Computed values

HSE06 on r2SCAN geometries predicts that Sb substituting for Al at the core of the Sb-core 90° Shockley partial of aluminium antimonide (space group F-43m) (Burgers vector 1/6⟨112⟩, line along ⟨110⟩, glide plane (111), core structure: glide set, with the double-period reconstruction, one defect per 17.5 Å of line) (remark: not checked against measurements; includes the potential of a charged line, which depends on the cell) has a core-site defect level (0/-1) above bulk Ev of 0.61 eV and a core-site defect level (-1/-2) above bulk Ev of 0.74 eV.
r2SCAN gives Au_i at the 90° Shockley partial in elemental silicon (space group Fd-3m) (Burgers vector 1/6⟨112⟩, line along ⟨110⟩, glide plane (111), core structure: glide set, with the single-period reconstruction, one defect per 15.4 Å of line) (remark: not checked against measurements) a core-site defect level (+1/-1) above bulk Ev of 0.39 eV, a (+1/0) transition level above the bulk valence band maximum for the defect in bulk material of 0.68 eV and a (0/-1) transition level above the bulk valence band maximum for the defect in bulk material of 0.70 eV.
r2SCAN gives Zn on Ga's site at the Ga core of the 90° Shockley partial in GaSb (space group F-43m) (Burgers vector 1/6⟨112⟩, line along ⟨110⟩, glide plane (111), core structure: glide set, with the double-period reconstruction, one defect per 17.3 Å of line) (remark: not checked against measurements; includes the potential of a charged line, which depends on the cell) a core-site defect level (+1/-1) above bulk Ev of 0.12 eV.